First-principles data

When Cd substituting for vanadium in tetragonal spinel O4V2Zn (1-in-8 replacement) is calculated with r2SCAN meta-GGA (remark: not the ground state), the near-Fermi-level density of states (DOS, window half-width ≈ 0.4 eV) is 0.301 states/eV per atom, the spin polarization ratio near the Fermi energy is 99.97 %, the total magnetization of the cell is 13 μB and the maximum site-projected spin moment is 1.560 μB.